Computed values

With PBEsol, we obtain for CoPdPt7 (space group Fmm2) a magnetization M of 0.44 μ_B/atom.

Calculations on Pt(Co) in Mn2CoGa (space group F-43m) (1 in 8) with PBEsol+DMFT yield a largest screened d-shell local moment in the paramagnetic phase of 3.356 μ_B and a largest instantaneous d-shell magnetic moment of 3.561 μ_B.

Calculations on Hf2WTiO8 (space group Imm2) with r2SCAN yield a largest atomic spin magnetic moment of 0.843 μ_B.

With r2SCAN, we obtain for a (100) thin film of Mn2Hg5 (about 10 Å thick, with Au for the outermost Hg) a magnetization M of 1.18 μ_B/atom.

Calculations on a (11-20) slab of BaPdZn2 (space group R3m) (8.8 Å film) with r2SCAN+SOC yield a work function of 2.91 eV.

With LDA, we obtain for a (001) slab of BaIn (space group Cmcm) (11.0 Å film) a density of states within about 0.2 eV of the Fermi energy of 0.989 states/eV per atom.

With r2SCAN, we obtain for Zn3GaAlN4 (space group Cc) a formation energy per atom of -0.42 eV/atom.

Calculations on MgScAg2F7 (space group Imm2) with HSE06 yield a calculated widest gap in the density of states around E_F of 4.177 eV and a calculated occupied-unoccupied gap of 4.177 eV.

Calculations on a (0001) film of Co (about 10 Å thick, with Fe for the outermost Co) with r2SCAN yield a magnetization M of 2.20 μ_B/atom.

With LDA, we obtain for a (110) slab of YSc4 (space group I4/m) (20.7 Å film) a work function of 3.22 eV.

With r2SCAN+rVV10, we obtain for the (11-20) surface of PdNi2InSb (space group P3m1) (8.4 Å film) a surface formation energy of 1.36 J m⁻².

Calculations on Ni(Co) in NbCoSi (space group F-43m) (1 in 16) with EV93 (remark: doubtful: the moment doesn't fit the electron count, so bands are partly filled on this k-mesh) yield a total magnetization of the cell of 0.552 μ_B and a largest atomic spin magnetic moment of 0.047 μ_B.

Calculations on GaAl2As3 (space group Cmc21) with PBEsol yield a minimum optical phonon frequency ω_min at the Γ point (imaginary modes negative) of 61.12 cm^-1.

Calculations on the (110) surface of AuAgSb (space group F-43m) (9.1 Å film) with optB86b-vdW yield a work function of 4.76 eV.

Calculations on a (110) slab of SrScCuTe3 (space group Cmcm) (4.0 Å film) with HSE06 yield a mean nearest-neighbour (NN) spacing of 2.689 Å, a slab thickness between the outermost nuclei of 2.810 Å and a shortest interatomic distance of 2.530 Å.

Calculations on HfZrVSe6 (space group R3) with HSE12s yield a calculated E_gap of 0.00 eV.

Calculations on neutral V(La) in BaLaTe2 (space group P4/mmm) (32-atom cell, from the pure elements) with PBEsol yield a formation energy E_f of 1.88 eV.

With HSE06, we obtain for WNbVCrC3 (space group Pm) a calculated E_gap of 0.00 eV.

Calculations on a (100) slab of VW (space group Cmmm) (10.7 Å film) with PBEsol yield a density of states within about 0.2 eV of the Fermi energy of 1.066 states/eV per atom, a spin polarisation near the Fermi level of 16.93 % and a largest atomic spin magnetic moment of 1.358 μ_B.

Calculations on a (001) slab of Y3Au4Ga2 (space group C2/m) (7.7 Å film) with r2SCAN yield a calculated E_gap of 0.00 eV.

Calculations on ordered GaP0.5Sb0.5 (space group P3m1) with rev-vdW-DF2 yield a calculated occupied-unoccupied gap of 0.000 eV.

Calculations on neutral V(Te) (site 1 of 4) in ordered Sn0.4Ge0.6Se0.2Te0.8 (space group Cm) (30-atom cell, from the pure elements) with r2SCAN (remark: doubtful: it includes the strain energy of another functional's geometry) yield a formation energy E_f of 2.59 eV.

Calculations on a (010) slab of Ba2In (space group Pnma) (11.7 Å film) with PBEsol yield a calculated E_gap of 0.00 eV.

With PBEsol, we obtain for the (11-20) surface of CoPt3 (space group R-3m) (6.8 Å film) a work function of 5.01 eV.